{"compound": "tetragonal LaRu2Sb2", "space_group": "I4/mmm, No. 139", "method": "r2SCAN meta-GGA", "reflectance dip wavelength [nm]": 450, "reflectance at the local minimum of the reflection spectrum [%]": 37}
{"compound": "orthorhombic Sr3Cu4Si4", "space_group": "Immm, No. 71", "method": "r2SCAN meta-GGA", "reflectance dip wavelength [nm]": 420, "reflectance at the local minimum of the reflection spectrum [%]": 33}
{"compound": "hexagonal LaCuGe", "space_group": "P6_3/mmc, No. 194", "method": "r2SCAN meta-GGA", "reflectance dip wavelength [nm]": 520, "reflectance at the local minimum of the reflection spectrum [%]": 39}
{"compound": "tetragonal LiLa4Cd3", "space_group": "I4/mmm, No. 139", "method": "r2SCAN meta-GGA", "reflectance dip wavelength [nm]": 550, "reflectance at the local minimum of the reflection spectrum [%]": 52}
{"compound": "hexagonal Sc6AlBi2", "space_group": "P-62m, No. 189", "method": "r2SCAN meta-GGA", "reflectance dip wavelength [nm]": 500, "reflectance at the local minimum of the reflection spectrum [%]": 37}
{"compound": "tetragonal LaPdGa2Al", "space_group": "I-4m2, No. 119", "method": "r2SCAN meta-GGA", "reflectance dip wavelength [nm]": 560, "reflectance at the local minimum of the reflection spectrum [%]": 49}
{"compound": "trigonal Sc3Au4Zn2In2", "space_group": "P-3m1, No. 164", "method": "r2SCAN meta-GGA", "reflectance dip wavelength [nm]": 530, "reflectance at the local minimum of the reflection spectrum [%]": 52}
{"compound": "orthorhombic CaAgSn2", "space_group": "Cmcm, No. 63", "method": "r2SCAN meta-GGA", "reflectance dip wavelength [nm]": 520, "reflectance at the local minimum of the reflection spectrum [%]": 50}